Crystal, System, Theory, Remark, Result
adlayer of cymene on Ru(0001), "1.59 nm² cell, cymene: p-cymene", RPBE//rev-vdW-DF2, not checked against measurements, "ΔE_ads per adsorbate (mean, 0.6 nm^-2, negative = exothermic) -0.12 eV; ΔE_ads per adsorbate (mean, 1.3 nm^-2, negative = exothermic) 0.13 eV; ΔE_ads per adsorbate (mean, 1.9 nm^-2, negative = exothermic) 0.39 eV"
complexation equilibrium [Ni(H2O)6]²⁺ + Cl⁻ ⇌ [NiCl(H2O)5]⁺ + H2O in water, -, r2SCAN-D4/SMD//B3LYP-D4 with no outer waters, the same calculation in ωB97M-V/SMD missed its lab check; the method's mean absolute error on like measurements is 8.8 log units, log stability constant (log₁₀ K) at 25 °C 9.6